Simulation summary

- amorphous In-Zn oxide (In:Zn = 1:3), In atom (bonded to 5 O; 2.87 Å from the defect) at interstitial H (charge -1; as a hydroxyl; nearest metals Zn at 2.5 Å, Zn at 2.6 Å, Zn at 2.7 Å, Zn at 2.7 Å and In at 2.9 Å): LAK on r²SCAN geometries (remark: such values missed their lab check, which had only other elements; a learned potential made the glass; it may ionize in a larger cell; metals trap two of the electrons, and in HSE06 such forms are almost never as stable as charge +1; includes a lasting rearrangement of the glass) ¹¹⁵In quadrupole coupling C_Q (eQV_zz/h) -152 MHz
- bare GaN(10-10), N atom (bonded to 2 C, and to Ga of the surface) of intact adsorbed pyridine, coverage 1.01 per nm²: HSE06 ΔSCF on r²SCAN+rVV10 geometries (remark: not checked against measurements; less sure, as electrons probably drifted into a level that the hole pulls down) N 1s binding energy shift referenced to N bonded to 2 C in gaseous C5H5N 0.97 eV
- bare (111)-oriented silver surface, ordered monolayer of the carboxylic acid C13H10O2 (R-COOH → RCOO* + ½ H2, R = biphenyl-4-yl), packing density 4.63 molecules/nm², 2 per supercell: BEEF-vdW on rev-vdW-DF2 geometries (remark: not checked against measurements) ΔE_rxn per molecule (vs uncoated surface + gas, negative if favourable) -0.65 eV, work function of the unfunctionalized surface 4.63 eV
- amorphous Ga-Zn oxide (Ga:Zn = 5:1), O atom (bonded to 3 Ga at 1.80 to 2.01 Å) (the lower in coupling of 2 such), defect-free, quenched sample 6: HSE06 on r²SCAN geometries (remark: such values missed their lab check; a learned potential made the glass) nuclear quadrupole coupling constant C_Q of ¹⁷O 4.33 MHz
- 2D heterojunction of monolayer ZrSe2 and polar α-In2Se3-structured monolayer In2S3, 1×1-on-1×1 interface, polar layer strained to the common lattice, its dipole oriented away from the ZrSe2 adjoining its hexacoordinate side: r²SCAN+rVV10 (remark: not checked against measurements) voltage of the top-side vacuum with respect to the bottom-side vacuum -1.611 V
- atomic O overlayer on stepped Ru(10-15), oxygen coverage 4.9 nm⁻²: r²SCAN+rVV10 on rescaled rev-vdW-DF2 geometries (remark: the same calculation in rev-vdW-DF2 missed its lab check on pure metals) mean E_ads per O from H2O(g) with release of H2(g), negative for exothermic adsorption -0.62 eV
- OH/H-terminated GaAs(110) (one OH on each surface Ga, one H on each surface As), band of the torsion of OH bonded to Ga (one mode per cell) at the reacting site after the step O-H* + SiMe3(NMe2) → O-SiMe3* + HNMe2, lateral cell size 1.4 nm²: rev-vdW-DF2 (remark: the product may have lower forms) harmonic frequency ω 387 cm⁻¹
- a-In-Ga-O (cation ratio In:Ga = 1:5), O atom (bonded to 4 Ga at 1.90 to 2.13 Å), defect-free quenched configuration #5: DFT (r2SCAN) (remark: such values missed their lab check; a learned potential made the glass) nuclear quadrupole coupling constant C_Q of ¹⁷O -2.80 MHz, asymmetry parameter η of the electric field gradient tensor 0.72
- rutile TiO2 [P42/mnm], Al on Ti's site next to F on O's site, charge +1, spin 1/2, about C1 symmetry, nucleus: Al with 5 O at 1.85 to 1.94 Å and 1 F at 1.92 Å, part of the defect, 1.94 Å from the atom with the most spin: PBEsol on HSE06 geometries (remark: the sign means little, as η is near 1) ²⁷Al C_Q 3.69 MHz
- amorphous 2:1:2 indium-gallium-zinc oxide, Zn atom (neighbours O at 1.90, 2.01 and 2.03 Å; H at 1.57 Å; nearest metal Zn at 2.79 Å; 1.57 Å from the defect) at an O vacancy with one H 3.2 Å away (charge -1; as H on metal; the missing O was bonded to 1 In, 1 Ga and 2 Zn; the metals nearest to the vacant site are Ga at 1.5 Å, In at 1.9 Å, Zn at 2.2 Å, In at 3.0 Å and In at 3.6 Å): HSE06 ΔSCF on r²SCAN geometries (remark: not checked against measurements; a learned potential made the glass; metals trap two of the electrons, and in HSE06 such forms are almost never as stable as charge +1; without the cell's charged background, about 0.2 eV higher per unit of positive charge) Zn 2p XPS binding energy shift vs. the mean over Zn atoms in the defect-free film 0.18 eV
- monoclinic-phase HfO2 (-111), bare, then loaded with HF at 3.1 per square nanometre, recoil ejection of HfF from the surface, 25.49 eV recoil of HfF as a whole along the outward surface normal, 5 Hf-O bonds to the surface, Hf 2.23 Å below the highest atom, 1.31 nm² cell, 0 K, single trajectory, departing fragment = kicked atoms plus any ligands still attached, minus any atoms that broke away: r²SCAN molecular dynamics height gained by the departing fragment at t = 10.3 fs 0.51 Å, height gained by the departing fragment at t = 22.3 fs 1.07 Å, height gained by the departing fragment at t = 32.8 fs 1.52 Å, height gained by the departing fragment at t = 46.3 fs 2.04 Å, height gained by the departing fragment at t = 61.3 fs 2.54 Å, height gained by the departing fragment at t = 77.8 fs 3.01 Å
- unpassivated (10-10) face of wurtzite ZnO, ordered monolayer of the carboxylic acid C12H24O2 (R-COOH → RCOO* + H*, R = undecyl, H* on a surface anion), packing density 4.47 molecules/nm², 3 per supercell: rev-vdW-DF2 number of gauche defects in the tails 0 per cell, average number of bonds to the surface 1.33 per molecule, mean d(O_mol–Zn_surf) 1.96 Å